DFT results

compound	space group	functional	result
Pb2ZnCoO6	R3, no. 146	r2SCAN+U	atomic volume 12.2 A^3/atom
Li4NiFeO6	C2, no. 5	r2SCAN+U	electron effective mass along a direction 2° from [101] 1.6 m0; electron effective mass m_e* along the b direction 4.6 m0; electron effective mass along a direction 3° from [10−1] 5.7 m0
CaYAgSe3	P21/m, no. 11	r²SCAN	calculated E_g^dir 1.16 eV
YMg7Zn5	Imm2, no. 44	r²SCAN	Y 4d orbital occupancy per atom 3.0; yttrium 4d band centre (filled states only, Fermi level at zero) -1.50 eV; Zn 3d orbital occupancy per atom 10; zinc 3d band centre (filled states only, Fermi level at zero) -7.64 eV
VSb3Se8	R-3m	r2SCAN+rVV10	abs(m_spin) on V (SOC) 1.75 μB; total spin moment (SOC included) 1.93 μB per formula unit
Ba3Ti2O6	I4/mmm	r2SCAN+U	width of the hyperbolic region 0.43 eV; average interband ε₂ between 800 and 2500 nm 3.2
Na3LiCe2O6	C2/m	r²SCAN	m_h at 13° to [100] 1.9 m0; hole effective mass along the b axis 3.5 m0; m_h at 13° to the (001) plane normal 7.5 m0
Sm10S19	P42/n, no. 86	r2SCAN shifted to the HSE06 gap	ordinary refractive index at 589 nm 3.23; real part of the refractive index for E ∥ c at 589 nm 2.85